Calculated properties

| Crystal | Symmetry | Theory | Remark | Highest Γ-point phonon frequency [cm⁻¹] |
|---|---|---|---|---|
| Mn2Sn | I4/mmm | DFT (PBEsol) | without LO-TO splitting | 244 |